Simulation summary

an As dangling bond (backed by one As, one Ga and one In) with O in place of the As near the interface of Al2O3 on As-terminated In0.5Ga0.5As(001) (0.9 Å into the In0.5Ga0.5As from interface 1, the upper As-terminated (001) face of In0.5Ga0.5As against Al2O3) was studied in HSE06 (remark: one site in one model; this method missed its lab check), where its a_iso (75As, atom with the most spin, q = +1) equals 188.3 MHz.